Simulation summary

| formula | symmetry | system | theory | largest spin moment on one atom [μB] |
|---|---|---|---|---|
| Rb2NiCl5 | I4mm | (100) surface, 17.6 Å film | HSE06 | 0.974 |
| beta-ZnCePO | - | - | HISS | 0.907 |